{"formula": "4H-SiC (P63mc) with Tl on 2.78% of the Si sites (1.3×10²¹ cm⁻³)", "case": "periodic array of neutral dopants, site beside 4 C (hexagonal), at the undoped r2SCAN lattice, site symmetry 3m, no spin-orbit coupling", "xc": "HSE06 on r²SCAN geometries", "remark": "not checked against measurements; another form is close in energy, and other methods may prefer it; the valence band edge is ill-defined", "calculated mean energy of the lowest minority-spin impurity band in the gap (above the valence band edge) [eV]": 0.16, "calculated bottom of the lowest minority-spin impurity band in the gap (above the valence band edge) [eV]": -0.07, "calculated top of the lowest minority-spin impurity band in the gap (above the valence band edge) [eV]": 0.86, "filling of the lowest minority-spin impurity band in the gap [%]": 75, "share on Tl of the lowest minority-spin impurity band in the gap [%]": 16, "share on Tl's neighbors of the lowest minority-spin impurity band in the gap [%]": 34}